a free-standing (100) film of 6 cation layers cut from monoclinic (P21/c) HfO2, with 4 H2O taken up on each face per 27 Å² cell
functional: LDA on r2SCAN+rVV10 geometries
remark: not checked against measurements; some molecules are loosely bound and turn easily; sensitive to the arrangement of H
vacuum-level difference ΔE_vac between the two sides (absolute value): 0.01 eV